Computed values

bare GaAs(110) surface, reaction AsH3(g) → AsH2* + H* (dissociative adsorption; AsH2 goes to the Ga atom and H to the P atom) at two bonded surface atoms (bare Ga and bare P), surface cell area 1.35 nm²
functional: rev-vdW-DF2//r²SCAN+rVV10
remark: not checked against measurements
reactant adsorption energy (negative if bound): -0.51 eV
ΔE_rxn from the separated reactants to the product: 0.23 eV
product energy referenced to the separated reactants, at the energetically preferred site found: -0.97 eV

cubic yttrium oxide, Sn_Y defect, Y site with 6 O ligands, mean bond length 2.28 Å, net spin moment 1 μB when the charge is 0 and 0 μB when it is -1
functional: DD-r²SCAN
remark: one charge is never the lowest (negative U)
(−1/0) thermodynamic transition level above the valence band edge: 4.34 eV
(−1/0) thermodynamic transition level below the conduction band edge: 2.48 eV

ordered In₀.₂₅Al₀.₇₅As (P-43m), Re_In defect, chemically ordered alloy, growth conditions giving the lowest formation energy, Δμ(Re) = 0 eV, Δμ(In) = -0.62 eV with respect to elemental Re and In
functional: r²SCAN with HSE06 band edges
remark: not checked against measurements
E_f(q = +3, EF = E_VBM): 2.47 eV
E_f(q = +2, EF = E_VBM): 1.78 eV
E_f(q = +1, EF = E_VBM): 2.10 eV
E_f(q = 0, EF = E_VBM): 2.87 eV
E_f(q = -1, EF = E_VBM): 4.77 eV
E_f(q = -2, EF = E_VBM): 7.16 eV

α-gallium nitride, Auᵢ defect, charge +2, spin 1/2, about Cs symmetry, nucleus: Ga with 4 N at 1.95 to 1.98 Å, 2.75 Å from the atom with the most spin
functional: PBEsol on HSE06 geometries
remark: the isotropic part lacks core polarization
isotropic hyperfine parameter a(⁶⁹Ga): -5.77 MHz
dipolar hyperfine coupling T(⁶⁹Ga) (A∥ = A_iso + 2T): 0.72 MHz

an O vacancy near the interface of SiO2 on GaN(1-100), 1.5 Å into the amorphous SiO2 from interface 1, at a site bonded to 2 Si
functional: HSE06
remark: one site in one model; this method missed its lab check
Fermi-contact term A_iso for Si-29, atom of highest spin density, q = +1: -373.4 MHz

gold substituting for silicon with added hydrogen close to the interface between Si₄O₅N₂ and Si(001), 3.4 Å deep in Si, measured from interface 1
functional: r²SCAN
remark: one site in one model; not checked against measurements
E_bind (EF at Si VBM, relative to interstitial H at 5.5 Å depth in Si, positive = bound): 1.01 eV
binding energy relative to interstitial H at a depth of 5.5 Å in the Si (positive if bound) with the Fermi level at Si midgap: 1.36 eV
binding energy relative to interstitial H at a depth of 5.5 Å in the Si (positive if bound) with the Fermi level at the Si conduction band minimum: 1.28 eV

β-Si3N4 (P63/m), Ge on Si's site next to Hf on Si's site, net spin 0 μB at charge 0 and 1 μB at charge -1
functional: HSE06
remark: one charge is never the lowest (negative U); the pair isn't bound at some charges
(−1/0) thermodynamic transition level above the valence band edge: 4.68 eV
(−1/0) thermodynamic transition level below the conduction band edge: 1.09 eV

non-crystalline In-Ga oxide of metal composition In:Ga = 2:1, In atom (bonded to 6 O at 2.09 to 2.38 Å), defect-free, melt-quenched sample 8
functional: r²SCAN
remark: such values missed their lab check, which had only other elements; a learned potential made the glass
C_Q (e²qQ/h) of ¹¹⁵In: -205 MHz
ηQ: 0.45